Calculated properties

Q: What does PET-OMat-S+D3(BJ) (machine-learned potential) give for Al_B in InBP2 (space group P-4m2, no. 115) (substitution level 1/8)?
A: The energy of substitution is -1.8 eV.

Q: What does LDA give for O substituting for N (site 2 of 6) in ScAlN2 (space group P3m1) (1 in 18) (remark: doubtful: it includes the strain energy of another functional's geometry)?
A: The energy of substitution is -2.1 eV.

Q: What does PET-OMat-S (machine-learned potential) give for Al_Si in β-trisilicon tetranitride (space group P6_3/m, no. 176) (substitution level 1/12)?
A: The energy of substitution is 0.9 eV.

Task: estimate the PET-OMAD-S+D3(BJ) (machine-learned potential) result for As_S in Ga2CS (space group R3m, no. 160) (substitution level 1/7).
Answer: energy of substitution 1.7 eV

Q: What does r²SCAN give for Au_Bi in intermetallic MgBi (space group P-6m2, no. 187) (biaxial ε_∥ = +1% on (0001), doping level 1/18) (remark: doubtful: it includes the strain energy of another functional's geometry)?
A: The energy of substitution is -1.0 eV.

Task: estimate the PET-MAD-S 1.6 (machine-learned potential) result for Sn substituting for Si in ZnSiSb2 (space group R3m) (1 in 13).
Answer: energy of substitution -0.5 eV

Q: What does MACE-MPA-0 (machine-learned potential) give for Au_Rh in YRh2Si2 (yttrium rhodium silicide) (space group I4/mmm, no. 139) (substitution level 1/10)?
A: The energy of substitution is 1.7 eV.

Task: estimate the LDA result for In_Ge (next to 4 Ge) in SnGe2 (tin germanide) (space group P3m1, no. 156) (substitution level 1/16).
Answer: energy of substitution 0.2 eV

Task: estimate the r²SCAN result for Sb_Si (site 2 of 2) in GeSi5N8 (space group I-4, no. 82) (substitution level 1/10) (remark: doubtful: it includes the strain energy of another functional's geometry).
Answer: energy of substitution 6.3 eV

Task: estimate the GGA-PBEsol result for Nb_Hf in HfO2 (hafnium(IV) oxide) (space group Pca2_1, no. 29) (substitution level 1/8) (remark: doubtful).
Answer: energy of substitution 3.5 eV

Task: estimate the RPBE result for Mo_W in tetragonal tungsten silicide (biaxial ε_∥ = -2.4% on (001), doping level 1/9) (remark: doubtful: it includes the strain energy of another functional's geometry).
Answer: energy of substitution -0.5 eV

Q: What does TPSS give for Zn_Li (site 2 of 2) in Li2CdSiGe2 (space group R3m, no. 160) (substitution level 1/8) (remark: doubtful: it includes the strain energy of another functional's geometry)?
A: The energy of substitution is 1.1 eV.